Simulation summary

r2SCAN meta-GGA run on thallium tantalum selenide (No. 217) finished: mass per unit volume = 7.27 g/cm^3, energy above the lowest-energy combination of other phases = -63 meV per atom, E_coh per atom = 3.75 eV per atom
r2SCAN meta-GGA run on Re10Ga11Si9 (No. 3) finished: mass per unit volume = 11.66 g/cm^3, energy above the lowest-energy combination of other phases = 33 meV per atom, E_coh per atom = 5.23 eV per atom, DOS(E_F) = 0.16 per eV per atom
r2SCAN meta-GGA run on YAl3C3 (No. 160) finished: mass per unit volume = 3.88 g/cm^3, E_coh per atom = 5.80 eV per atom
r2SCAN meta-GGA run on RaNiSi (Pnma) finished: mass per unit volume = 6.60 g/cm^3, energy above the lowest-energy combination of other phases = 11 meV per atom, E_coh per atom = 4.02 eV per atom, DOS(E_F) = 0.66 per eV per atom
r2SCAN meta-GGA run on Zr5Ni2 (No. 65), without spin polarization finished: mass per unit volume = 6.95 g/cm^3, E_coh per atom = 5.57 eV per atom, DOS(E_F) = 1.138 per eV per atom
r2SCAN+rVV10 run on AsPSe3 (No. 14) finished: mass per unit volume = 4.43 g/cm^3, energy above the lowest-energy combination of other phases = -2 meV per atom, E_coh per atom = 3.05 eV per atom
r2SCAN+rVV10 run on Rb2AgRhCl6 (No. 164) finished: mass per unit volume = 3.70 g/cm^3, energy above the lowest-energy combination of other phases = 14 meV per atom, E_coh per atom = 3.31 eV per atom
r2SCAN meta-GGA run on LiMgPd (Pbam), no spin finished: mass per unit volume = 4.80 g/cm^3, E_coh per atom = 2.94 eV per atom, DOS(E_F) = 0.299 per eV per atom
r2SCAN+rVV10 run on KSrSb (No. 62) finished: mass per unit volume = 3.50 g/cm^3, energy above the lowest-energy combination of other phases = -41 meV per atom, E_coh per atom = 2.87 eV per atom
r2SCAN+rVV10 run on RbGeBr3 (Pc) finished: mass per unit volume = 3.90 g/cm^3, E_coh per atom = 3.04 eV per atom
r2SCAN meta-GGA run on lithium barium orthophosphate (No. 173) finished: mass per unit volume = 4.03 g/cm^3, energy above the lowest-energy combination of other phases = 8 meV per atom, E_coh per atom = 5.55 eV per atom
r2SCAN meta-GGA run on Ca2Cu (No. 139) finished: mass per unit volume = 2.80 g/cm^3, energy above the lowest-energy combination of other phases = 74 meV per atom, E_coh per atom = 2.70 eV per atom, DOS(E_F) = 0.86 per eV per atom